Simulation summary

We ran r2SCAN on a Si vacancy with added H near the interface of Si3N4 on Si(001) (3.8 Å into the Si from interface 1) (remark: one site in one model; the passivant doesn't stay bonded at the defect; includes a wider rearrangement of the stack; not checked against measurements) and found that its hydrogen binding energy (positive when bound, relative to the free atom) for a charge-conserving reaction at q = +1 is 3.06 eV.
When Fe on Ga's site with added H near the interface of Al2O3 on GaN(0001) (Ga-face GaN(0001)/Al₂O₃, interface no. 1, 3.4 Å on the GaN side) is calculated with r2SCAN (remark: one site in one model; not checked against measurements), the hydrogen binding energy (positive when bound, relative to the free atom) for a charge-conserving reaction at q = 0 is 1.73 eV, the E_bind(H) (isolated-atom reference, exothermic positive, E_F at midgap of GaN) is 1.73 eV and the H removal energy referenced to the free atom at E_F = E_v + E_g of GaN (positive if bound) is 1.73 eV.
When C on Ga's site with added H near the interface of SiO2 on the polar faces of GaN (Ga-face GaN(0001)/SiO₂, interface no. 1, 3.7 Å on the GaN side) is calculated with HSE06 (remark: one site in one model; the passivant doesn't stay bonded at the defect; not checked against measurements), the hydrogen binding energy (positive when bound, relative to the free atom) for a charge-conserving reaction at q = +2 is 4.40 eV, the hydrogen binding energy (positive when bound, relative to the free atom) for a charge-conserving reaction at q = +1 is 2.64 eV, the binding energy with respect to free atomic hydrogen (positive if favorable) for a Fermi level at the GaN valence band edge is 4.40 eV and the E_bind(H) (isolated-atom reference, exothermic positive, E_F at midgap of GaN) is 3.15 eV.
We ran HISS on the nitrogen vacancy with an added hydrogen atom near the interface of Al₂SiO₅ deposited on GaN(0001) (N-face GaN(0001̄)/Al₂SiO₅, interface no. 2, 0.8 Å on the GaN side) (remark: one site in one model; its depth differs with its charge; not checked against measurements) and found that its hydrogen binding energy (positive when bound, relative to the free atom) for a charge-conserving reaction at q = -1 is 2.85 eV and its hydrogen binding energy (positive when bound, relative to the free atom) for a charge-conserving reaction at q = -2 is 2.89 eV.
When N replacing O, plus added H, near the interface of an amorphous HfO₂ layer on amorphous In₃GaZn₂O₈ (at a depth of 2.6 Å in amorphous In₃GaZn₂O₈ from interface 1) is calculated with HISS (remark: one site in one model; includes a wider rearrangement of the stack; its depth differs with its charge; the passivant doesn't stay bonded at the defect; a nearby site is lower; a lower state of another sort isn't counted; not checked against measurements), the hydrogen binding energy (positive when bound, relative to the free atom) for a charge-conserving reaction at q = +5 is 3.19 eV, the binding energy with respect to atomic H (positive = exothermic binding) at E_F = E_V of amorphous In₃GaZn₂O₈ is 4.62 eV and the binding energy of H relative to a free H atom (positive if bound), Fermi level at midgap of amorphous In₃GaZn₂O₈ is 3.19 eV.
When N replacing O, plus added H, near the interface of an amorphous SiO₂ layer on amorphous InGaZnO₄ (at a depth of 6.3 Å in amorphous InGaZnO₄ from interface 2) is calculated with HISS (remark: one site in one model; includes a wider rearrangement of the stack; an unsure charge correction; its depth differs with its charge; the passivant doesn't stay bonded at the defect; not checked against measurements), the hydrogen binding energy (positive when bound, relative to the free atom) for a charge-conserving reaction at q = +5 is 3.77 eV, the hydrogen binding energy (positive when bound, relative to the free atom) for a charge-conserving reaction at q = +4 is 3.43 eV, the binding energy with respect to atomic H (positive = exothermic binding) at E_F = E_V of amorphous InGaZnO₄ is 6.23 eV and the binding energy of H relative to a free H atom (positive if bound), Fermi level at midgap of amorphous InGaZnO₄ is 4.45 eV.
When an O vacancy with added H near the interface of amorphous Al2O3 on monolayer WSe2 (1.7 Å into the amorphous Al2O3 from interface 1) is calculated with HSE06+D3(BJ) (remark: one site in one model; a lower structure may be missing; not checked against measurements), the atomic H binding energy (positive if bound), E_F at the VBM of single-layer WSe₂ is 3.37 eV.
We ran HSE06 on oxygen-vacancy–hydrogen complex near the interface of an amorphous ZrO₂ film on amorphous Al₂O₃ (at a depth of 1.8 Å in amorphous ZrO₂ from interface 1) (remark: one site in one model; not checked against measurements) and found that its hydrogen binding energy (positive when bound, relative to the free atom) for a charge-conserving reaction at q = +1 is 3.31 eV and its hydrogen binding energy (positive when bound, relative to the free atom) for E_F at the bottom of the conduction band of amorphous ZrO₂ is 2.79 eV.
When a V_S–H complex near the a-Al₂O₃/1L-MoS₂ interface (1.5 Å from interface 1, on the MoS₂ monolayer side) is calculated with HSE06+D3(BJ) (remark: one site in one model; not checked against measurements), the hydrogen binding energy (positive when bound, relative to the free atom) for a charge-conserving reaction at q = 0 is 2.82 eV, the hydrogen binding energy (positive when bound, relative to the free atom) for a charge-conserving reaction at q = -2 is 2.48 eV, the H binding energy vs. the free atom, positive when bound, E_F at the 1L-MoS₂ mid-gap is 2.82 eV and the E_b (>0 bound, free H atom reference) with E_F at the CBM of ML MoS₂ is 2.79 eV.
We ran HISS on an O vacancy with added H near the interface of orthorhombic Hf₀.₅Zr₀.₅O₂(100) on amorphous SiO₂ (offset 1.8 Å from interface no. 2 toward the interior of the orthorhombic Hf₀.₅Zr₀.₅O₂) (remark: one site in one model; the passivant doesn't stay bonded at the defect; its depth differs with its charge; not checked against measurements) and found that its hydrogen binding energy (positive when bound, relative to the free atom) for a charge-conserving reaction at q = +2 is 2.46 eV, its binding energy (positive if bound) relative to a free H atom (Fermi level at the VBM of orthorhombic Hf0.5Zr0.5O2) is 6.65 eV and its binding energy (positive if bound) relative to a free H atom (Fermi level at mid-gap of orthorhombic Hf0.5Zr0.5O2) is 3.43 eV.
When oxygen-vacancy–hydrogen complex near the interface of an amorphous Al₂O₃ film on amorphous SiO₂ (at a depth of 0.5 Å in amorphous SiO₂ from interface 1) is calculated with HISS (remark: one site in one model; the defect moves or rebonds away from this site; includes a wider rearrangement of the stack; not checked against measurements), the hydrogen binding energy (positive when bound, relative to the free atom) for a charge-conserving reaction at q = 0 is 1.45 eV, the hydrogen binding energy (positive when bound, relative to the free atom) for a charge-conserving reaction at q = -1 is 4.18 eV and the hydrogen binding energy (positive when bound, relative to the free atom) for E_F at the bottom of the conduction band of amorphous Al₂O₃ is 2.64 eV.
We ran HISS on a C dangling bond (backed by three C) with added H near the interface of SiO2 on diamond(111) (0.9 Å into the diamond from interface 2) (remark: one site in one model; a lower structure may be missing; not checked against measurements) and found that its hydrogen binding energy (positive when bound, relative to the free atom) for a charge-conserving reaction at q = 0 is 4.55 eV, its binding energy (positive if bound) relative to a free H atom (Fermi level at the VBM of diamond) is 4.46 eV, its binding energy (positive if bound) relative to a free H atom (Fermi level at mid-gap of diamond) is 4.55 eV and its binding energy (positive if bound) relative to a free H atom (Fermi level at the CBM of diamond) is 2.26 eV.
When S on Si's site with added H near the interface of pseudomorphic Si0.75Ge0.25 on Si(001) (3.4 Å from interface 1 on the Si side) is calculated with HISS (remark: one site in one model; not checked against measurements), the hydrogen binding energy (positive when bound, relative to the free atom) for a charge-conserving reaction at q = +1 is 2.64 eV, the hydrogen binding energy (positive when bound, relative to the free atom) for a charge-conserving reaction at q = 0 is 2.62 eV, the binding energy with respect to free atomic hydrogen (positive if favorable) for a Fermi level at the Si₀.₇₅Ge₀.₂₅ valence band edge is 2.27 eV, the E_bind(H) (isolated-atom reference, exothermic positive, E_F at midgap of Si₀.₇₅Ge₀.₂₅) is 2.64 eV and the H removal energy referenced to the free atom at E_F = E_v + E_g of Si₀.₇₅Ge₀.₂₅ (positive if bound) is 2.62 eV.